First-principles data

* Zr_1 on Ir(100): transition-state theory on PBEsol with r2SCAN+rVV10's prefactor (remark: the same calculation in r2SCAN+rVV10 missed its lab check on barriers; the prefactor is assumed, and may be tenfold off) exchange frequency per pathway with a surface atom at 25 °C 4.1e-19 s⁻¹, exchange frequency per pathway with a surface atom at 100 °C 6.3e-13 s⁻¹, exchange frequency per pathway with a surface atom at 250 °C 7.2e-06 s⁻¹, exchange frequency per pathway with a surface atom at 400 °C 0.058 s⁻¹
* Cu_1 on Zn(0001): transition-state theory on r2SCAN+rVV10 (remark: this method missed its lab check on barriers; a lower route may have been missed; the prefactor is assumed, and may be tenfold off) exchange frequency per pathway with a surface atom at 25 °C 44000 s⁻¹, exchange frequency per pathway with a surface atom at 100 °C 1.5e+06 s⁻¹, exchange frequency per pathway with a surface atom at 250 °C 9e+07 s⁻¹, exchange frequency per pathway with a surface atom at 400 °C 8.5e+08 s⁻¹
* single Al adatom on the Al_0.75Au_0.25 surface alloy on Al(111) (alloyed in the top layer only): transition-state theory on RPBE with r2SCAN+rVV10's prefactor (remark: not checked against measurements; the added element's arrangement is assumed; the prefactor is assumed, and may be tenfold off; only a scale, as the barrier is under 3 kT) exchange frequency per pathway with a surface atom at 250 °C 2.7e+11 s⁻¹, exchange frequency per pathway with a surface atom at 400 °C 5.1e+11 s⁻¹
* a single Rh adatom on Fe(100): transition-state theory on r2SCAN+rVV10 with RPBE's prefactor (remark: this method missed its lab check on barriers; the prefactor is assumed, and may be tenfold off) exchange frequency per pathway with a surface atom at 25 °C 2.5e-10 s⁻¹, exchange frequency per pathway with a surface atom at 100 °C 6.9e-06 s⁻¹, exchange frequency per pathway with a surface atom at 250 °C 0.80 s⁻¹, exchange frequency per pathway with a surface atom at 400 °C 510 s⁻¹
* Si_1 on Rh(100): transition-state theory on r2SCAN+rVV10 (remark: this method missed its lab check on barriers; the program warned about an electronic state; the prefactor is assumed, and may be tenfold off) exchange frequency per pathway with a surface atom at 25 °C 0.00022 s⁻¹, exchange frequency per pathway with a surface atom at 100 °C 0.47 s⁻¹, exchange frequency per pathway with a surface atom at 250 °C 3000 s⁻¹, exchange frequency per pathway with a surface atom at 400 °C 380000 s⁻¹
* Hf_1 on W(100): transition-state theory on RPBE with r2SCAN+rVV10's prefactor (remark: the same calculation in r2SCAN+rVV10 missed its lab check on barriers; the prefactor is assumed, and may be tenfold off) exchange frequency per pathway with a surface atom at 25 °C 3.1e-20 s⁻¹, exchange frequency per pathway with a surface atom at 100 °C 7.9e-14 s⁻¹, exchange frequency per pathway with a surface atom at 250 °C 1.6e-06 s⁻¹, exchange frequency per pathway with a surface atom at 400 °C 0.017 s⁻¹
* Pb_1 on Au(100): transition-state theory on r2SCAN+rVV10 (remark: this method missed its lab check on barriers; the prefactor is assumed, and may be tenfold off) exchange frequency per pathway with a surface atom at 25 °C 430000 s⁻¹, exchange frequency per pathway with a surface atom at 100 °C 8.7e+06 s⁻¹, exchange frequency per pathway with a surface atom at 250 °C 2.7e+08 s⁻¹, exchange frequency per pathway with a surface atom at 400 °C 1.8e+09 s⁻¹
* Hf_1 on Mo(211): transition-state theory on RPBE with r2SCAN+rVV10's prefactor (remark: the same calculation in r2SCAN+rVV10 missed its lab check on barriers; the prefactor is assumed, and may be tenfold off) exchange frequency per pathway with a surface atom at 25 °C 2.8e-12 s⁻¹, exchange frequency per pathway with a surface atom at 100 °C 1.7e-07 s⁻¹, exchange frequency per pathway with a surface atom at 250 °C 0.049 s⁻¹, exchange frequency per pathway with a surface atom at 400 °C 51 s⁻¹
* isolated molybdenum adatom on the (0001) surface of titanium subjected to 3% tensile biaxial strain: transition-state theory on r2SCAN+rVV10 with PBEsol's prefactor (remark: not checked against measurements; the search for paths was incomplete; functionals disagree on its spin; the prefactor is assumed, and may be tenfold off) exchange frequency per pathway with a surface atom at 25 °C 17000 s⁻¹, exchange frequency per pathway with a surface atom at 100 °C 680000 s⁻¹, exchange frequency per pathway with a surface atom at 250 °C 4.7e+07 s⁻¹, exchange frequency per pathway with a surface atom at 400 °C 4.9e+08 s⁻¹
* isolated W adatom on a pseudomorphic Pd monolayer on Cu(100): transition-state theory on r2SCAN+rVV10 (remark: not checked against measurements; a lower site may have been missed; the adatom is metastable, as it's lower once it enters or rearranges the surface; the adatom is partly embedded, or the surface buckles under it; probably depends on the cell's size; the added element's arrangement is assumed; the prefactor is assumed, and may be tenfold off) exchange frequency per pathway with a surface atom at 25 °C 89000 s⁻¹, exchange frequency per pathway with a surface atom at 100 °C 4.2e+06 s⁻¹, exchange frequency per pathway with a surface atom at 250 °C 3.7e+08 s⁻¹, exchange frequency per pathway with a surface atom at 400 °C 4.7e+09 s⁻¹
* isolated Mo adatom on Ta(110) with 25% Mg in the top layer: transition-state theory on RPBE with r2SCAN+rVV10's prefactor (remark: not checked against measurements; the adatom is metastable, as it's lower once it enters or rearranges the surface; the added element's arrangement is assumed; the prefactor is assumed, and may be tenfold off) exchange frequency per pathway with a surface atom at 25 °C 0.84 s⁻¹, exchange frequency per pathway with a surface atom at 100 °C 340 s⁻¹, exchange frequency per pathway with a surface atom at 250 °C 330000 s⁻¹, exchange frequency per pathway with a surface atom at 400 °C 1.5e+07 s⁻¹
* Ir_1 on Nb(100): transition-state theory on RPBE with r2SCAN+rVV10's prefactor (remark: the same calculation in r2SCAN+rVV10 missed its lab check on barriers; the prefactor is assumed, and may be tenfold off) exchange frequency per pathway with a surface atom at 25 °C 8.1e-14 s⁻¹, exchange frequency per pathway with a surface atom at 100 °C 1.1e-08 s⁻¹, exchange frequency per pathway with a surface atom at 250 °C 0.0073 s⁻¹, exchange frequency per pathway with a surface atom at 400 °C 13 s⁻¹